Computed values

1. TiSF in Pmmn, No. 59: r2SCAN+rVV10 maximum local magnetic moment 0.39 Bohr magnetons, magnetisation μ0M 0.00 T, FM stabilisation energy against the most favourable competing order -29 meV per magnetic atom